First-principles data

r2SCAN+rVV10 gives a shorted MFM stack of CoAl(110)/o-Hf₀.₅Zr₀.₅O₂(001) (Pca21)/CoAl(110) (8 cation planes thick, ordered alloy, CsCl-type CoAl strained to fit the film, abrupt single-domain model, polarization counted from cubic fluorite, polarized from bottom to top, with one O moved from the film's outermost layer into the electrode at the bottom interface, one per 79 Å², neutral cell) (remark: not checked against measurements; the electrode is strained by up to 6.9%) a distance from the moved O to the nearest Co (after relaxation) of 1.89 Å and a distance from the moved O to the nearest Al (after relaxation) of 1.77 Å.